Calculated properties

Q: What does DFT-PBEsol give for Y2Au2S3O [Pm]?
A: The E_f is -1.48 eV atom⁻¹.

Q: What does DFT-HSE06 give for In3GaNAs3 [Amm2]?
A: The computed Eg is 0.00 eV.